Computed values

## Y5Si3 [I4/mcm]
r2SCAN meta-GGA results
largest atomic magnetic moment: 0.17 Bohr magnetons
magnetic polarization J: 0.04 T
spin polarization ratio at the Fermi energy (absolute value): 63 %

## Mn3Co3Ga2 [Pmmm]
r2SCAN meta-GGA results
remark: the magnetic order is undecided
largest atomic magnetic moment: 3.58 Bohr magnetons
magnetic polarization J: 1.75 T
spin polarization ratio at the Fermi energy (absolute value): 22 %
energy gain of the FM state over the most stable alternative spin configuration: 2 meV per magnetic atom

## Zr20Co6As21 [P-3m1]
r2SCAN meta-GGA results
remark: the magnetic order is undecided
largest atomic magnetic moment: 0.68 Bohr magnetons
magnetic polarization J: 0.02 T
spin polarization ratio at the Fermi energy (absolute value): 5 %
energy gain of the FM state over the most stable alternative spin configuration: 0.0 meV per magnetic atom

## NaU2Hf4P7 [P63/mmc]
r2SCAN meta-GGA results
remark: the magnetic order is undecided
largest atomic magnetic moment: 2.08 Bohr magnetons
magnetic polarization J: 0.00 T
spin polarization ratio at the Fermi energy (absolute value): 0.00 %
energy gain of the FM state over the most stable alternative spin configuration: -1 meV per magnetic atom

## Li4Mn2TiSnO8 [P2221]
r²SCAN+U results
largest atomic magnetic moment: 4.19 Bohr magnetons
magnetic polarization J: 0.00 T
energy gain of the FM state over the most stable alternative spin configuration: -32 meV per magnetic atom

## NiPt5 [Cmmm]
r2SCAN meta-GGA results
largest atomic magnetic moment: 1.23 Bohr magnetons
magnetic polarization J: 0.29 T
spin polarization ratio at the Fermi energy (absolute value): 14 %
energy gain of the FM state over the most stable alternative spin configuration: 6 meV per magnetic atom

## LaNiO3 [P21/m]
HSE06 hybrid DFT results
remark: the magnetic order is undecided
largest atomic magnetic moment: 0.89 Bohr magnetons
magnetic polarization J: 0.18 T

## FeTe [Cmc21]
r²SCAN+rVV10 results
largest atomic magnetic moment: 3.24 Bohr magnetons
magnetic polarization J: 0.00 T
energy gain of the FM state over the most stable alternative spin configuration: -241 meV per magnetic atom
expt.: FeTe (P4/nmm): ordered moment 2 μB (for Fe, approximate value, slight excess Fe, neutron diffraction)

## MnCo10B3 [Fm-3m]
r2SCAN meta-GGA results
largest atomic magnetic moment: 3.41 Bohr magnetons
magnetic polarization J: 1.46 T
spin polarization ratio at the Fermi energy (absolute value): 49 %
energy gain of the FM state over the most stable alternative spin configuration: 17 meV per magnetic atom

## Zr3Ag2Zn2 [I4/mmm]
r2SCAN meta-GGA results
remark: the magnetic order is undecided
largest atomic magnetic moment: 0.11 Bohr magnetons
magnetic polarization J: 0.03 T
spin polarization ratio at the Fermi energy (absolute value): 1 %
energy gain of the FM state over the most stable alternative spin configuration: 1 meV per magnetic atom

## EuB2O4 [R-3]
r2SCAN meta-GGA results
remark: the magnetic order is undecided
largest atomic magnetic moment: 6.82 Bohr magnetons
magnetic polarization J: 0.95 T
energy gain of the FM state over the most stable alternative spin configuration: 1 meV per magnetic atom

## Mn3CuAl3Si [Amm2]
r2SCAN meta-GGA results
largest atomic magnetic moment: 2.97 Bohr magnetons
magnetic polarization J: 0.00 T
spin polarization ratio at the Fermi energy (absolute value): 0.00 %
energy gain of the FM state over the most stable alternative spin configuration: -25 meV per magnetic atom

## Gd2Pd2O7 [Imma]
r2SCAN meta-GGA results
largest atomic magnetic moment: 6.87 Bohr magnetons
magnetic polarization J: 0.00 T
energy gain of the FM state over the most stable alternative spin configuration: -3 meV per magnetic atom

## NaPd6Ag [P63/mmc]
r2SCAN meta-GGA results
remark: the magnetic order is undecided
largest atomic magnetic moment: 0.20 Bohr magnetons
magnetic polarization J: 0.11 T
spin polarization ratio at the Fermi energy (absolute value): 3 %
energy gain of the FM state over the most stable alternative spin configuration: 1 meV per magnetic atom

## PbCu2O4 [I41/a]
r²SCAN+U results
largest atomic magnetic moment: 0.63 Bohr magnetons
magnetic polarization J: 0.00 T
energy gain of the FM state over the most stable alternative spin configuration: -5.2 meV per magnetic atom

## Pt2FeAl [P4/mmm]
r2SCAN meta-GGA results
remark: the magnetic order is undecided
largest atomic magnetic moment: 3.32 Bohr magnetons
energy gain of the FM state over the most stable alternative spin configuration: -3 meV per magnetic atom